DFT results

Compound	Symmetry	System	Theory	Remark	Result
zinc-blende AlP	F-43m	Ba on Al's site, with the pure elements as reservoirs	r²SCAN with HSE06 band edges	not converged with the cell's size; not checked against measurements	ΔHf (EF = E_VBM + Eg/2) 2.60 eV; stable charge state q at midgap EF 0.00 e
Mg3CdTe4	P-43m	Bi on Te's site, an ordered alloy, with the pure elements as reservoirs	rev-vdW-DF2 with HSE06 band edges	not checked against measurements	ΔHf (EF = E_VBM + Eg/2) 2.30 eV; stable charge state q at midgap EF -1 e
ordered Ga0.75Al0.25P	P-43m	Ga-site Ni (NiGa), chemically ordered alloy, elemental reservoirs (Δμi = 0 for all species)	HSE06	a hybrid suits this metal reservoir poorly; not checked against measurements	ΔHf (EF = E_VBM + Eg/2) 1.15 eV; stable charge state q at midgap EF -1 e; E_f(q = 0, EF = E_VBM) 1.77 eV; E_f(q = -1, EF = E_VBM) 2.29 eV; E_f(q = -2, EF = E_VBM) 3.95 eV
ordered GeSe0.75S0.25	P-1	S-site Br (BrS), chemically ordered alloy, elemental reservoirs (Δμi = 0 for all species)	r²SCAN+rVV10 with HSE06 band edges	not checked against measurements	ΔHf (EF = E_VBM + Eg/2) 0.54 eV; stable charge state q at midgap EF 1 e
ordered Ga0.875Al0.125As	F-43m	interstitial Zn (Zn_{i}), chemically ordered alloy, elemental reservoirs (Δμi = 0 for all species)	HSE06	a lower state may be missing; not checked against measurements	ΔHf (EF = E_VBM + Eg/2) 2.23 eV; stable charge state q at midgap EF 2 e; E_f(q = +2, EF = E_VBM) 0.74 eV; E_f(q = +1, EF = E_VBM) 1.81 eV; E_f(q = 0, EF = E_VBM) 2.90 eV
rhombohedral BaO3Ti	R3m	Ba-site Pd (PdBa), each chemical potential set to the energy per atom of the pure element	rev-vdW-DF2 with HSE06 band edges	not checked against measurements	ΔHf (EF = E_VBM + Eg/2) 7.69 eV; stable charge state q at midgap EF 0.00 e
paraguanajuatite (Bi2Se3)	-	Se-site F (FSe), 6c Wyckoff site, 3 Bi neighbors at an average of 2.85 Å, chemical potentials referenced to the elemental phases (Δμi = 0)	r²SCAN+rVV10 with HSE06 band edges	not checked against measurements	ΔHf (EF = E_VBM + Eg/2) -2.23 eV; stable charge state q at midgap EF 1 e
zinc-blende GaSb	F-43m	Se on Sb's site, with the pure elements as reservoirs	HSE06	an unsure finite-size correction; not checked against measurements	ΔHf (EF = E_VBM + Eg/2) -0.12 eV; stable charge state q at midgap EF 1 e; E_f(q = +1, EF = E_VBM) -0.56 eV
c-AsB	-	B-site Re (ReB), each chemical potential set to the energy per atom of the pure element	HSE06	a hybrid suits this metal reservoir poorly; not checked against measurements	ΔHf (EF = E_VBM + Eg/2) 4.05 eV; stable charge state q at midgap EF 0.00 e; E_f(q = 0, EF = E_VBM) 4.05 eV; E_f(q = -1, EF = E_VBM) 5.86 eV
ordered Hf0.5Zr0.5O2	Cmmm	Zr-site Cr (CrZr), each chemical potential set to the energy per atom of the pure element	HSE06	a hybrid suits this metal reservoir poorly; not checked against measurements	ΔHf (EF = E_VBM + Eg/2) 4.53 eV; stable charge state q at midgap EF -1 e; E_f(q = +2, EF = E_VBM) 5.14 eV; E_f(q = +1, EF = E_VBM) 5.30 eV; E_f(q = 0, EF = E_VBM) 5.97 eV; E_f(q = -1, EF = E_VBM) 7.21 eV
stibnite Sb2S3	Pnma	interstitial Zn, with the pure elements as reservoirs	HSE06	a lower state may be missing; not checked against measurements	ΔHf (EF = E_VBM + Eg/2) -0.51 eV; stable charge state q at midgap EF 2 e; E_f(q = +2, EF = E_VBM) -2.35 eV; E_f(q = 0, EF = E_VBM) -0.14 eV
Al₄Sb₃As	P4̄3m	Br substituting for As, an ordered alloy, with the pure elements as reservoirs	r²SCAN+rVV10 with HSE06 band edges	not checked against measurements	ΔHf (EF = E_VBM + Eg/2) 1.46 eV; stable charge state q at midgap EF 2 e